Calculated properties

At the DFT-HSE06 level, Tl4ZnHgSn2S8 (space group P2) shows a mixing energy relative to Tl2HgSnS4 and Tl2ZnSnS4 in the C2 structure of 8.550 meV per atom.